Computed values

Calculations on Cr3Si-type Nb3Rh with vdW-DF-cx yield a density of states within about 0.4 eV of the Fermi energy of 0.920 states/eV per atom.